Computed values

## bare ruthenium(0001), H2O adsorbed on a full inhibitor layer of methanethiol (bound by MeSH → CH3S* + ½ H2; 6.3 per nm²), surface cell area 1.57 nm²
r2SCAN+rVV10 results
remark: this method missed its lab check on layers' densities and losses
molecular adsorption energy (negative if bound): -0.63 eV

## (2×1)-reconstructed Si(100) with each dimer capped by one NH2 and one H (NH2 groups all on the same side of the row), (cyclopentadienyl)tris(dimethylamido)hafnium adsorbed, surface cell area 1.18 nm²
rev-vdW-DF2//r2SCAN+rVV10 results
remark: not checked against measurements
molecular adsorption energy (negative if bound): -0.66 eV

## alpha-cristobalite SiO2(101) with 4.9 surface NH2 sites/nm², bis(cyclopentadienyl)ruthenium adsorbed, surface cell area 1.63 nm²
r2SCAN+rVV10 results
remark: not checked against measurements; the slab has a lower form; the surface is metastable, as it has a lower form
molecular adsorption energy (negative if bound): -0.81 eV

## a-HfO2 (6.7 OH nm⁻²) bearing O-Ru(dmpd)* from O-H* + Ru(dmpd)2 → O-Ru(dmpd)* + Hdmpd, H2 adsorbed, surface cell area 1.19 nm²
optB88-vdW//r2SCAN+rVV10 results
remark: not checked against measurements; one patch of a glass that a learned potential made; the precursor's own reaction is doubtful
molecular adsorption energy (negative if bound): -0.29 eV

## bare TiN(100), tricarbonyl(cycloheptatriene)molybdenum adsorbed on a full inhibitor layer of ethanol (bound by EtOH → C2H5O* + ½ H2; 6.7 per nm²), less one molecule per cell,, 1.78 nm² cell
rev-vdW-DF2//r2SCAN+rVV10 results
remark: not checked against measurements
molecular adsorption energy (negative if bound): -0.53 eV

## bare W(110), tris(cyclopentadienyl)lanthanum adsorbed on a full inhibitor layer of butanethiol (bound by BuSH → C4H9S* + ½ H2; 6.1 per nm²), less one molecule per cell,, 1.48 nm² cell
r2SCAN+rVV10 results
remark: not checked against measurements; the reference layer relaxed to a lower form
molecular adsorption energy (negative if bound): -0.80 eV

## bare copper(111), bis(diethylamino)silane adsorbed on a full inhibitor layer of butanethiol (bound by BuSH → C4H9S* + ½ H2; 6.1 per nm²), surface cell area 1.48 nm²
rev-vdW-DF2//r2SCAN+rVV10 results
remark: not checked against measurements
molecular adsorption energy (negative if bound): -0.44 eV